Computed values

formula  symmetry  case  functional  remark  result
α-Al$_{2}$O$_{3}$  -  technetium dopant on an aluminum site (Tc$_\text{Al}$), lowest formation energy configuration for each q  DD-r2SCAN  the supercell may bias an open shell's anisotropy; not checked against measurements  gradient of formation energy against tensile biaxial strain, (001) plane, charge -1, p-type limit (E$_{F}$ at VBM) -343 meV/%; strain coefficient of the formation energy for uniaxial stress along [100], tension positive, charge state q = -1, E$_{F}$ = VBM -121 meV/%
beta-Si$_{3}$N$_{4}$  P6$_{3}$/m, no. 176  iron dopant on a silicon site (Fe$_\text{Si}$), lowest formation energy configuration for each q  DD-r2SCAN  the supercell may bias an open shell's anisotropy; not checked against measurements  gradient of formation energy against tensile biaxial strain, (001) plane, charge -1, p-type limit (E$_{F}$ at VBM) -176 meV/%; strain derivative of the defect formation energy for uniaxial stress along [100] (tensile strain positive), charge state -1, E$_{F}$ at the VBM, minimum over defect orientations -75 meV/%; maximum strain derivative of the defect formation energy over orientations, uniaxial tension along [100], charge state -1, Fermi level at the VBM -22 meV/%
Hf1 O4 Zr1  Pc, no. 7  carbon-lanthanum pair (C$_\text{O}$–La$_\text{Zr}$), ordered alloy, lowest-energy configuration for each charge state  DD-r2SCAN  the supercell may bias an open shell's anisotropy; not checked against measurements  biaxial strain coefficient of the formation energy, (001) plane, tensile strain positive, charge state q = 0 -246 meV/%; formation energy change per unit tensile strain under [100] uniaxial stress, defect charge 0 -97 meV/%
rutile GeO$_{2}$  -  chromium dopant on a germanium site (Cr$_\text{Ge}$), lowest formation energy configuration for each q  r2SCAN  the supercell may bias an open shell's anisotropy; not checked against measurements  gradient of formation energy against tensile biaxial strain, (001) plane, charge +1, p-type limit (E$_{F}$ at VBM) 4 meV/%; strain coefficient of the formation energy for uniaxial stress along [100], tension positive, charge state q = +1, E$_{F}$ = VBM 1 meV/%